Computed values

Task: estimate the SevenNet-0 (machine-learned potential) result for monoclinic VH$_{4}$O$_{2}$BrCl in Cm (remark: not the ground state; doubtful: it relaxed to a cell whose proportions differ from the given one's by over 8%).
Answer: bulk modulus 16 GPa